{"compound": "the asymmetric 43° grain boundary (-6 4 2 11)/(3 -2 -1 -1) in hcp Ru", "method": "r2SCAN", "excess volume per area, ΔV/A [Å]": 0.34, "minimum Ru-Ru distance [Å]": 2.32}
{"compound": "fault into which the 1/2[1 -1 1] APB on (2 3 1) relaxes in CsCl-type NiAl (final fault vector about [0.35 -0.38 0.46])", "method": "r2SCAN", "remark": "it slid to another displacement vector as it relaxed", "excess volume per area, ΔV/A [Å]": 0.20, "minimum Al-Al distance [Å]": 2.66, "minimum Al-Ni distance [Å]": 2.44, "minimum Ni-Ni distance [Å]": 2.58}
{"compound": "asymmetric 51.7° grain boundary (6 -8 5)/(2 0 -1) (Σ25) in fluorite CoSi2", "method": "r2SCAN", "remark": "may depend on the cell's size", "excess volume per area, ΔV/A [Å]": 0.16, "minimum Si-Si distance [Å]": 2.30, "minimum Si-Co distance [Å]": 2.16, "minimum Co-Co distance [Å]": 2.49}
{"compound": "asymmetric 70.5° tilt grain boundary about [110], (0 0 1)/(-2 2 1) in bcc Mo", "method": "r2SCAN", "excess volume per area, ΔV/A [Å]": 0.15, "minimum Mo-Mo distance [Å]": 2.46}